Simulation summary

vdW-DF-cx predicts that Al<sub>6</sub>IrNb<sub>4</sub>Rh (#164) has a density of states within about 0.4 eV of the Fermi level of 0.560 states/eV per atom.
r²SCAN gives Cr<sub>2</sub>N<sub>4</sub>TiV (#47) a reflectance at 589 nm of 39.94 %, a refractive index at 589 nm of 2.147, an extinction coefficient at 589 nm of 2.096, a refractive index at 193 nm of 2.180 and an extinction coefficient at 193 nm of 1.788.